At the SevenNet-l3i5 (machine-learned potential) level, Al₇Co₅Cu₂ (space group P4/mmm, no. 123) shows a formation energy of -0.54 eV/atom.
At the r²SCAN level, In substituting for V in MgVO3 (space group Cmcm) (1 in 6) shows a net spin moment of the cell of 4 μB and a largest spin moment on one atom of 0.758 μB.
At the PBEsol+SOC level, Cr substituting for Nb in Sr2AlNbO6 (space group Fm-3m) (1 in 4) shows a net spin moment of the cell of 0.999 μB, a largest spin moment on one atom of 1.022 μB and a largest orbital moment on one atom, in size of 0.203 μB.
According to MS0, Au₃BiSn₂ (space group P2₁/m, no. 11) has a density of states within about 0.4 eV of the Fermi level of 0.404 states/eV per atom.
At the GGA-PBEsol level, Co₃Cu₃Fe₂ (space group P4̄m2, no. 115) shows a lattice constant a of 3.556 Å and a lattice constant c of 6.930 Å.
At the HISS level, the (110) facet of AlY₂Zn (space group Fm3̄m, no. 225) (5.0 Å film) shows a density of states within about 0.2 eV of the Fermi level of 0.739 states/eV per atom.
At the AM05 level, Pd_Co in CoIr₂Pt (space group P4mm, no. 99) (1 in 8) (remark: doubtful: it includes the strain energy of another functional's geometry) shows a substitution energy of 0.29 eV.
At the r²SCAN level, Fe_Pd in AlCuPd₂ (space group I4/mmm, no. 139) (25% Fe) shows a density of states within about 0.4 eV of the Fermi level of 0.409 states/eV per atom, a spin polarisation near the Fermi level of -31.15 %, a net spin moment of the cell of 2.34 μB and a largest spin moment on one atom of 2.643 μB.